DFT results

| crystal | symmetry | case | functional | remark | result |
|---|---|---|---|---|---|
| Co-Ga-Al compound Co6Ga5Al | Cmmm | neutral V_Ga (site 2 of 3), 36-atom cell, from the pure elements | PET-OMat-S (machine-learned potential) | - | ΔE_f 1.69 eV |
| Ba-Ni compound Ba4Ni | Fdd2 | neutral O_i, 30-atom cell | DFT-PBEsol | - | electronic density of states near the Fermi level (within about 0.4 eV) 0.967 states/eV per atom |
| lanthanum iron silicide (LaFe2Si) | - | (11-20) surface slab, about 8 Å thick (on the ordered crystal's own axes) | HSE12s | - | net magnetization 1.28 Bohr magnetons per atom |
| scandium tin silicide (Sc6Sn2Si) | P-62m | - | hybrid DFT (HSE06) | - | calculated band gap 0.00 eV |
| Fe2Al3Si | Fd-3m | Ge substituting for Si, 1 in 4 | PBEsol+DMFT | - | largest local d moment surviving at long times in the paramagnet 0.255 μ_B; maximum equal-time d-shell moment 1.652 μ_B |
| ordered ScP0.25As0.25Sb0.5 | P2/m | - | BEEF-vdW | - | electronic density of states near the Fermi level (within about 0.4 eV) 0.234 states/eV per atom |
| niobium tungsten silicide (NbW2Si6) | I4/mmm | - | DFT-PBEsol | - | C33 506.3 GPa; C44 208.0 GPa; Poisson's ratio ν_H in the Hill approximation 0.180; longitudinal sound velocity v_l (polycrystalline) 7.293 km s⁻¹; transverse sound velocity v_t of the polycrystalline aggregate 4.557 km s⁻¹; θ_D from the mean sound velocity 624.6 K |
| Ca-Mg-Sn compound CaMgSn6 | P4/mmm | Ta_Ca, 1 in 4 | DFT (r2SCAN) | - | cell parameter a 4.731 angstrom; cell parameter along the c axis 9.227 angstrom; average of the 12 shortest interatomic distances from the doping site 3.162 angstrom; volume change per atom -1.071 % |
| Ti5MnIr6 | Immm | neutral Ir vacancy (13-fold site), 24-atom cell | PBEsol+DMFT | - | largest local d moment surviving at long times in the paramagnet 1.875 μ_B; maximum equal-time d-shell moment 2.650 μ_B |
| yttrium hafnium phosphide (Y5HfP6) | C2/m | As_P (site 1 of 2), 1 in 18 | optB88-vdW | - | electronic density of states near the Fermi level (within about 0.4 eV) 0.184 states/eV per atom |
| La-Co-Rh-Pt compound LaCoRhPt3 | Imma | - | PBEsol+DMFT | not the ground state | largest local d moment surviving at long times in the paramagnet 1.218 μ_B; maximum equal-time d-shell moment 1.776 μ_B; quasi-particle mass in units of the bare band mass 2.186 |
| cadmium tin bromide (Cd2SnBr6) | C2/m | free-standing 2D crystal, 2 layers | HISS+SOC | - | electron affinity χ 3.44 eV |